Formula	Space group	Method	Result	measured
CaNiAuSi2	I-4m2	r2SCAN meta-GGA	electronic DOS at the Fermi energy 0.50 per eV per atom	-
EuMgSi2O6	C2/c	r2SCAN meta-GGA	saturation magnetisation μ_0M_s 0.71 T	-
RbSnVBr₆	P312	r2SCAN+U+rVV10	m*_DOS (electrons) 14 m_0; electron effective density of states (Nc) at room temperature 1.3e+21 cm⁻³; separation between the lowest conduction band and the next one of the same spin 2.30 eV; hole effective mass mh* 15 m_0; DOS effective mass m*_DOS (holes) 17 m_0; effective DOS Nv (T = 300 K) 1.8e+21 cm⁻³	-
Na₃LiPa₂S₆	C2/m	HSE06 hybrid DFT	calculated band gap Eg 2.2 eV	-
La₂Pd₄In₃	Cmce	r2SCAN meta-GGA	5d-projected electron count per La site in the occupied bands 2.0; occupied La 5d band centre relative to EF -2.53 eV; 4f-projected electron count per La site in the occupied bands 0.2; occupied La 4f band centre relative to EF -2.09 eV; 4d-projected electron count per Pd site in the occupied bands 9.3; occupied Pd 4d band centre relative to EF -3.27 eV	-
TlHgInF₂	P2₁/m	HSE06 hybrid DFT	calculated lowest direct bandgap 0.78 eV; calculated band gap including spin-orbit coupling 0.11 eV; calculated smallest same-k valence-to-conduction gap with SOC 0.73 eV	-
C₇H₉ClN₄O	P-1	r2SCAN+rVV10 shifted to the HSE06 gap	n(0) 1.77; high-frequency dielectric constant 3.14; n at 589 nm 1.81; Δn(λ → ∞) 0.407; birefringence at 589 nm 0.455; Abbe coefficient 25	-
KMgIrH₆	P312	r2SCAN meta-GGA	calculated band gap Eg 3.7 eV	-
Ce₂SnS₅	Pbam	r2SCAN meta-GGA	ΔHf -1.7 eV atom⁻¹	-
Cs₂NaNbOF₅	I4mm	r2SCAN meta-GGA	first-neighbor distance r(Nb–O) 1.78 Å; first-neighbor distance r(Nb–F) 2.09 Å; first-neighbor distance r(Na–F) 2.39 Å; first-neighbor distance r(Cs–F) 3.09 Å	-
YCuGa₂	R-3m	r2SCAN meta-GGA	bare plasma frequency ωpl 5.36 eV; square root of the mean-square Fermi velocity 7.76 ×10⁵ m/s; ρλ 13.6 ×10⁻¹⁶ Ω m²; lowest Drude plasma frequency 4.75 eV; maximum Drude plasma frequency 5.64 eV; electrical resistivity times electron mean free path (ρ·λ) for transport along the best axis 12.3 ×10⁻¹⁶ Ω m²	-
Ti₃Ta₂Al₂	R-3m	r2SCAN meta-GGA	atomic volume 17 Å^3/atom	-
LiTaCoGa	F-43m	HSE06 hybrid DFT	calculated band gap Eg 1.6 eV	-
Cs2NiVS4	C2/c	r2SCAN+rVV10	Ni NQCC (absolute value) 61.7 MHz; position of the highest-frequency peak in the nickel NQR spectrum 31.2 MHz; electric field gradient Vzz at V 3.46 ×10²¹ V/m²; V quadrupolar asymmetry parameter ηQ 0.74; V NQCC (absolute value) 4.35 MHz; position of the highest-frequency peak in the vanadium NQR spectrum 0.877 MHz	-
Sr₄BiPI₂	P2/m	r2SCAN shifted to the HSE06 gap + SOC	refractive index nb at 589 nm 2.65; RI (λ = 589 nm, ⊥ ab plane) 2.70; index of refraction for a-polarized light (589 nm) 2.89	-
Sc₃Ir₂PdAl₃	P-62m	r2SCAN meta-GGA	volume-normalized absorption cross section of a small nanosphere in water (400–700 nm) 14 μm²/μm³; volume-normalized absorption cross section of a small nanosphere in water (700–1350 nm) 5.8 μm²/μm³	-
Ti₃Ru₂Pd	P4/mmm	r2SCAN meta-GGA	Re(ε) at 633 nm 11; absorptive part ε2 of the complex permittivity for 633 nm light 23	-
CaPd₂Ag	P4/mmm	r2SCAN meta-GGA	orbital-resolved DOS at EF for Ca 3d (eV⁻¹ per Ca atom) 0.25; orbital-resolved DOS at EF for Pd 4d (eV⁻¹ per Pd atom) 0.10; orbital-resolved DOS at EF for Ag 4d (eV⁻¹ per Ag atom) 0.023	-
Nb₄MnSi₃	I4/mcm	r2SCAN meta-GGA	closest Mn–Mn contact distance 2.48 Å; closest Si–Si contact distance 2.48 Å; first-neighbor distance r(Mn–Si) 2.50 Å; first-neighbor distance r(Nb–Si) 2.62 Å	-
LiTlThCl₆	P-31c	r2SCAN+rVV10 shifted to the HSE06 gap	n(0) 1.76; high-frequency dielectric constant 3.10; n at 589 nm 1.79; Δn(λ → ∞) 0.003; birefringence at 589 nm 0.003; Abbe coefficient 35	-
Ba2In15Sn2	R-3m	r2SCAN meta-GGA	5s-projected electron count per Sn site in the occupied bands 1.7; occupied Sn 5s band centre relative to EF -6.30 eV; 5p-projected electron count per Sn site in the occupied bands 2.3; occupied Sn 5p band centre relative to EF -2.89 eV	-
C₁₈H₃₄N₄O₁₀U	P-1	r2SCAN+rVV10	ΔHf -0.4 eV atom⁻¹	-
ZnGe₂As₃	Cc	r2SCAN meta-GGA	3d-projected electron count per Zn site in the occupied bands 10; occupied Zn 3d band centre relative to EF -7.90 eV; 4s-projected electron count per Ge site in the occupied bands 1.5; occupied Ge 4s band centre relative to EF -9.72 eV; 4p-projected electron count per Ge site in the occupied bands 2.4; 4s-projected electron count per As site in the occupied bands 1.7	-
La₂TiAu₃Al₄	P-4m2	r2SCAN meta-GGA	orbital-resolved DOS at EF for La 5d (eV⁻¹ per La atom) 0.82; orbital-resolved DOS at EF for La 4f (eV⁻¹ per La atom) 0.10; orbital-resolved DOS at EF for Ti 3d (eV⁻¹ per Ti atom) 1.96; orbital-resolved DOS at EF for Au 5d (eV⁻¹ per Au atom) 0.12; orbital-resolved DOS at EF for Al 3p (eV⁻¹ per Al atom) 0.50	-
Tl2MnBr3F	Immm	HSE06 hybrid DFT	calculated band gap Eg 2.8 eV	-
Cu₉Au₂Ge	P4/mmm	r2SCAN meta-GGA	interband part of Im ε(ω) at a photon energy of 0.5 eV 91; interband part of Im ε(ω) at a photon energy of 0.75 eV 37; interband part of Im ε(ω) at a photon energy of 1 eV 17; interband part of Im ε(ω) at a photon energy of 1.25 eV 10; interband part of Im ε(ω) at a photon energy of 1.5 eV 10; interband part of Im ε(ω) at a photon energy of 2 eV 10	-
PbTe	Cm	r2SCAN+rVV10	effective electron mass at 6° to the ab-plane normal 0.20 m_0; effective electron mass in the b direction 0.38 m_0; conduction-band effective mass at 6° from the a axis 0.39 m_0	PbTe (halite, Fm-3m): electron mass 0.21 m_e (density-of-states)
Co₄Au₂Si₇	C2/m	r2SCAN meta-GGA	free-carrier plasma energy without interband screening 3.86 eV; smallest principal Drude plasma energy ħω_p 2.40 eV; lowest-energy plasmon 19.10 eV; solar absorptance αs (opaque) 48 %; VLT (10 nm film) 30 %; width of the hyperbolic region 0.23 eV	-
Hf8C3N2	C2/m	r2SCAN meta-GGA	first-neighbor distance r(Hf–N) 2.23 Å; first-neighbor distance r(Hf–C) 2.24 Å	-
CeCu2NpO2S2	P4mm	r2SCAN meta-GGA	in-plane (ab) hole effective mass 14 m_0	-
C5H4ClNO2	P21/c	r2SCAN+rVV10	hole effective mass at 3° from the a axis 7.2 m_0; hole effective mass along b 9.1 m_0	-
CsMgSbS3	P21/m	r2SCAN+rVV10	energy above the convex hull 83 meV/atom; cohesive energy Ec 3.52 eV atom⁻¹; theoretical density 3.35 g/cm^3; E_form (SOC) -1.076 eV atom⁻¹	-